formula	space group	case	theory	HSE06+D4 adsorption energy of chlorine [eV]
Nb2TiC2(11-1) surface	C2/c	-	the study of adsorption in HSE06+D4 (starting from r²SCAN's structures)	-3.20
AlZn3Ti4(112) surface	Pmmm	-	the study of adsorption in HSE06+D4 (starting from r²SCAN's structures)	-2.44
AuAsTe	C2/m	(100) surface	the study of adsorption in HSE06+D4 (starting from r²SCAN+rVV10's structures)	0.51
Al5Pd2Ac(103) surface	Immm	-	the study of adsorption in HSE06+D4 (starting from r²SCAN's structures)	-2.14
Ti2PdCu2	P4/nmm	(110) surface	the study of adsorption in HSE06+D4 (starting from r²SCAN's structures)	-2.57